compound & case & method & remark & result \\
\hline
Σ9 [1-10] (11 11 -1)/(-1-11) ATGB in fcc Rh & - & r2SCAN & - & distance from the centre of the largest interstitial void to the nearest atomic nucleus 2.09 Å \\
the Σ7 (321)[-111] symmetric tilt grain boundary in bcc Ta & - & r2SCAN & - & distance from the centre of the largest interstitial void to the nearest atomic nucleus 2.05 Å \\
WC-type WC (41-52) twin boundary & - & r2SCAN & - & distance from the centre of the largest interstitial void to the nearest atomic nucleus 2.09 Å \\
Σ3 (110) twist grain boundary in rock-salt TiN & - & r2SCAN & - & distance from the centre of the largest interstitial void to the nearest atomic nucleus 2.34 Å \\
the asymmetric 54.0° grain boundary (-2 -11 8)/(-4 -1 2) (Σ63) in fcc Cu & - & r2SCAN & - & largest interstitial site radius, center to nearest nucleus 2.04 Å \\
Σ11(113)[1-10] symmetric tilt GB in fcc Al & - & r2SCAN & - & distance from the centre of the largest interstitial void to the nearest atomic nucleus 2.15 Å \\
Σ43 (335)[1-10] symmetric tilt grain boundary in CsCl-type NiAl & - & r2SCAN & a lower structure may exist; may depend on the cell's size & distance from the centre of the largest interstitial void to the nearest atomic nucleus 2.02 Å \\
β-Sn STGB with boundary plane (552) and tilt axis [1-10] & - & r2SCAN & r2SCAN puts another bulk phase lower; may depend on the cell's size; the boundary is a wide layer & distance from the centre of the largest interstitial void to the nearest atomic nucleus 2.91 Å \\
Σ13 (320)[001] symmetric tilt grain boundary in diamond-cubic C & - & r2SCAN & - & distance from the centre of the largest interstitial void to the nearest atomic nucleus 1.69 Å \\
(50-52) twin interface in TaN (WC type) & - & r2SCAN & a lower structure may exist & distance from the centre of the largest interstitial void to the nearest atomic nucleus 2.55 Å \\
Σ59 [1-10](553) STGB in FCC Ag & - & r2SCAN & - & distance from the centre of the largest interstitial void to the nearest atomic nucleus 2.34 Å \\
superlattice extrinsic stacking fault on (1 1 1) with displacement vector 1/3[-1 -1 2] on each of two planes in L12 Al3Lu & - & r2SCAN & - & largest interstitial site radius, center to nearest nucleus 2.08 Å \\
asymmetric 61.9° grain boundary (1 -5 5)/(-7 -1 1) (Σ17) in L12 Al3Sc & - & r2SCAN & may depend on the cell's size & largest interstitial site radius, center to nearest nucleus 2.39 Å \\
Σ5 (430)/(100) asymmetric tilt grain boundary with a [001] tilt axis in FCC Ir & - & r2SCAN & - & distance from the centre of the largest interstitial void to the nearest atomic nucleus 2.22 Å \\
the Σ7 (111) twist grain boundary in diamond-cubic Ge & - & r2SCAN & may depend on the cell's size & distance from the centre of the largest interstitial void to the nearest atomic nucleus 2.70 Å \\
Σ9 (111)/(-1-15)[1-10] asymmetric tilt grain boundary in bcc Nb & - & r2SCAN & may depend on the cell's size & distance from the centre of the largest interstitial void to the nearest atomic nucleus 2.14 Å \\
asymmetric 29° grain boundary (3 -1 0)/(-1 1 0) in δ-Ni2Si & - & r2SCAN & may depend on the cell's size & largest interstitial site radius, center to nearest nucleus 1.98 Å \\
C11b-phase MoSi₂ bicrystal boundary of symmetric tilt type, with grain boundary plane (221) and rotation axis [1-10] & - & r2SCAN & - & distance from the centre of the largest interstitial void to the nearest atomic nucleus 2.07 Å \\
the asymmetric 43.1° grain boundary (3 -15 5)/(13 -9 3) (Σ37) in fluorite CoSi2 & - & r2SCAN & - & largest interstitial site radius, center to nearest nucleus 2.36 Å \\
asymmetric 33.6° grain boundary (-2 -13 5)/(-3 -3 2) (Σ33) in bcc Mo & - & r2SCAN & - & largest interstitial site radius, center to nearest nucleus 2.09 Å \\
the Σ5 (430)/(100)[001] asymmetric tilt grain boundary in rock-salt MgO & - & r2SCAN & - & distance from the centre of the largest interstitial void to the nearest atomic nucleus 2.53 Å \\
(30-31) twin interface in MoP (WC type) & - & r2SCAN & - & distance from the centre of the largest interstitial void to the nearest atomic nucleus 2.32 Å \\
Σ21 (4-21)[11-2] symmetric tilt grain boundary in rock-salt TiC & - & r2SCAN & - & distance from the centre of the largest interstitial void to the nearest atomic nucleus 2.04 Å \\
Σ59 (553)[1-10] symmetric tilt grain boundary in rock-salt TaC & - & r2SCAN & - & distance from the centre of the largest interstitial void to the nearest atomic nucleus 2.14 Å \\
(210) twin boundary of C54-type TiSi₂ & lattice parameters labelled so that a < b < c & r2SCAN & - & distance from the centre of the largest interstitial void to the nearest atomic nucleus 2.16 Å \\
68° asymmetrical (1 -3 10)/(1 -1 -6) grain boundary of Ru₂Al₃ (Os₂Al₃ structure) & - & r2SCAN & a lower structure may exist & largest interstitial site radius, center to nearest nucleus 2.22 Å \\
the Σ5 (001) twist grain boundary in CsCl-type RhAl & - & r2SCAN & - & distance from the centre of the largest interstitial void to the nearest atomic nucleus 2.08 Å \\
(312) twin boundary in θ-CuAl2 & - & r2SCAN & - & distance from the centre of the largest interstitial void to the nearest atomic nucleus 1.99 Å \\
55.9° [110] (-1 1 11)/(-7 7 5) ATGB in RuAl (CsCl structure) & - & r2SCAN & - & largest interstitial site radius, center to nearest nucleus 2.04 Å \\
the (012) twin boundary in MnP-type NiSi & - & r2SCAN & - & distance from the centre of the largest interstitial void to the nearest atomic nucleus 2.08 Å \\
1/2[1 -1 1](3 1 0) APB in ScAl (CsCl structure) & - & r2SCAN & without spin, though a magnetic state lies lower & largest interstitial site radius, center to nearest nucleus 2.02 Å \\
ZrN (B1) Σ3(55-1)/(117)[1-10] ATGB & - & r2SCAN & a lower structure may exist & distance from the centre of the largest interstitial void to the nearest atomic nucleus 2.20 Å \\